With r2SCAN+D3(BJ), we obtain for ZrSnO4 in I4_1/a (remark: doubtful: the cell and its end members may not have kept one structure) a mixing enthalpy with respect to P42/nmc ZrO2 and P42/nmc SnO2 of -19.22 meV atom⁻¹.